Computed values

| crystal | space group | system | functional | remark | result |
|---|---|---|---|---|---|
| zinc-blende gallium arsenide | - | substitutional Ta impurity at the Ga site, charge 0, spin 1, about Td symmetry, nucleus: Ga with 4 As at 2.45 Å, 8.03 Å from the atom with the most spin, mean of 12 alike | r2SCAN on HSE06 geometries | - | spin density integrated over the atom's Voronoi cell 0.002 electrons |
| Mo | Im-3m | ordered alloy with Ge on 1 of 16 Mo sites, neutral Mo15Ge cell of symmetry Pm-3m, in tension along [100], other stresses relaxed | r2SCAN | - | transverse strain ε⊥ orthogonal to [010] and the load under an applied tensile strain of 15% -4.6 %; transverse strain ε⊥ orthogonal to [010] and the load under an applied tensile strain of 17.5% -5.8 % |
| AlEt3 adsorbed on Si0.5Ge0.5(100)-(2×1), with one Cl on each dimer atom | - | coverage 0.82 per nm², reacted: split into AlC4H10Cl (with Cl from the surface, unbound) and C2H5 (on Si), 1 Al-C bond opened | HSE06-D3//r2SCAN+rVV10 | not checked against measurements; one random arrangement of the alloy; counts from the monomer, though the vapour can be largely dimers; other products may be lower | E_ads for reactive adsorption from the gas phase (negative if exothermic) -1.86 eV |
| reaction Si2H6* → 2 SiH3* on Si-terminated CoSi2(111) precovered with 1.3 iPr-amd per nm² | - | 1.49 nm² cell, iPr-amd: N,N'-diisopropylacetamidinate | rev-vdW-DF2 | - | Si–Si distance at the transition state (breaking bond) 2.57 Å; magnitude of the imaginary vibrational wavenumber at the saddle point, slab kept rigid 187 cm⁻¹; net QTAIM charge on the adsorbate in the transition state -0.18 e; zero-point vibrational energy correction to the forward reaction barrier -0.03 eV |